{"compound": "monoclinic BeMg₃YB₁₅", "space_group": "Pm", "method": "r2SCAN meta-GGA", "K0 [GPa]": 156}
{"compound": "orthorhombic BeBa₂SiO₂N₂", "space_group": "Pmna", "method": "r2SCAN+rVV10", "K0 [GPa]": 109}
{"compound": "monoclinic Al₄InN₅", "space_group": "P2₁", "method": "r2SCAN meta-GGA", "K0 [GPa]": 195}
{"compound": "KBa2CrTa2O9", "space_group": "P-3m1", "method": "r2SCAN meta-GGA", "K0 [GPa]": 178}
{"compound": "tetragonal Pd₂Hf", "space_group": "I4/mmm", "method": "r2SCAN meta-GGA", "K0 [GPa]": 172}
{"compound": "monoclinic GaSc₂Te", "space_group": "P2₁/m", "method": "r2SCAN meta-GGA", "K0 [GPa]": 74}
{"compound": "orthorhombic Cd₂PbS₃", "space_group": "Pmn2₁", "method": "r2SCAN+rVV10", "K0 [GPa]": 54}
{"compound": "tetragonal CuBa₁₀B₅N₁₂", "space_group": "I4̄2m", "method": "r2SCAN meta-GGA", "K0 [GPa]": 70}